Crystal  Space group  Theory  Minimum As–S interatomic distance [angstrom]  Minimum Cu–S interatomic distance [angstrom]  Minimum Zn–S interatomic distance [angstrom]
Cu6Zn3As4S12  R3  DFT-r2SCAN  2.25  2.26  2.32